trigonal Be2Ni3Si (No. 164), (11-20) facet, treated as non-magnetic by r2SCAN → surface energy γ 2.0 J/m^2
ZnTeO4 (Cmmm) by r2SCAN → heat of formation -1.3 eV atom⁻¹